Simulation summary

According to HSE06, PtAlO4 (Cmmm) has an electronic DOS in a window of about ±0.2 eV centered on the Fermi energy of 0.325 states/eV per atom.
At the r2SCAN+SOC level, PbSiGe6 (I-4) shows an electronic DOS in a window of about ±0.2 eV centered on the Fermi energy of 0.012 states/eV per atom.
According to AM05, TaV5 (P-3m1) has an electronic DOS in a window of about ±0.2 eV centered on the Fermi energy of 1.597 states/eV per atom.
At the HSE06 level, La4RuCu (Cmmm) (using the La4RuIr cell parameters) shows an electronic DOS in a window of about ±0.2 eV centered on the Fermi energy of 1.154 states/eV per atom.
According to WC, Mg3GeN (Pm-3m) has an electronic DOS in a window of about ±0.2 eV centered on the Fermi energy of 0.575 states/eV per atom.
At the GW (G₀W₀@PBEsol) level, Ta2NbIr (Fm-3m) shows an electronic DOS in a window of about ±0.2 eV centered on the Fermi energy of 0.345 states/eV per atom and an average Fermi velocity of 3.143 10⁵ m/s.
According to r2SCAN-L, MgHf2C (P6_3/mmc) has an electronic DOS in a window of about ±0.2 eV centered on the Fermi energy of 0.614 states/eV per atom.
At the r2SCAN+rVV10 level, VTi2SiC4 (P3m1) (using the WTi2SiC4 cell parameters) shows an electronic DOS in a window of about ±0.2 eV centered on the Fermi energy of 0.413 states/eV per atom.
According to HLE17, Ta2SiC (P6_3/mmc) has an electronic DOS in a window of about ±0.2 eV centered on the Fermi energy of 0.343 states/eV per atom.
According to PBEsol, Ti3Ga (P6_3/mmc) (using the Ti3Sn cell parameters) has an electronic DOS in a window of about ±0.2 eV centered on the Fermi energy of 1.013 states/eV per atom.
At the GFN1-xTB (tight binding) level, 1T-niobium diselenide (P-3m1) (-0.75% [1-100] uniaxial strain) shows an electronic DOS in a window of about ±0.2 eV centered on the Fermi energy of 1.206 states/eV per atom and an average Fermi velocity of 2.072 10⁵ m/s.
According to SCAN, La2Rh (P-3m1) has an electronic DOS in a window of about ±0.2 eV centered on the Fermi energy of 0.835 states/eV per atom and an average Fermi velocity of 4.037 10⁵ m/s.
At the BLYP level, WC-type hafnium monosulfide ((11-20) biaxial strain, ε = +1.2%) shows an electronic DOS in a window of about ±0.2 eV centered on the Fermi energy of 0.076 states/eV per atom, a strain energy of 3.870 meV/atom and an average of the two in-plane principal stresses (tension taken as positive) of 2.885 GPa.
According to r2SCAN, TiIr2Ga (Fm-3m) (on the lattice of MnIr2Ga) has an electronic DOS in a window of about ±0.2 eV centered on the Fermi energy of 1.222 states/eV per atom and an average Fermi velocity of 1.895 10⁵ m/s.
According to r2SCAN+rVV10, VMnIrNi (Pmmm) (+1% [100] uniaxial strain) (remark: doubtful) has an electronic DOS in a window of about ±0.2 eV centered on the Fermi energy of 0.780 states/eV per atom, an average Fermi velocity of 3.239 10⁵ m/s, a spin polarization near E_F of -35.35 %, a largest local magnetic moment (spin contribution) of 3.370 μB, a strain energy of 0.678 meV/atom and a tension-positive uniaxial stress of 1.702 GPa.
At the HSE06 level, MgZr2Ti (P4/mmm) shows an electronic DOS in a window of about ±0.2 eV centered on the Fermi energy of 0.529 states/eV per atom, an average Fermi velocity of 3.136 10⁵ m/s, an isotropic shear modulus μ (Hill approximation) of 48.45 GPa, a VRH Young's modulus of 120.0 GPa, a single-crystal elastic constant C11 of 161.6 GPa and a single-crystal elastic constant C12 of 35.28 GPa.